Simulation summary

lanthanum silver indium germanide La3AgIn3Ge2 (#189); r2SCAN; E_form: -0.71 eV per atom
Na4TlY3O8 (R-3m); r2SCAN; E_form: -2.57 eV per atom